Simulation summary

1. Mg3HfIn4 (C2/m), Sn substituting for In, 1 in 16: DFT-PBEsol energy of substitution -0.07 eV
2. Y₆Ni₃PtAg₆ (P6̄, hexagonal): DFT-r2SCAN formation energy -0.46 eV atom⁻¹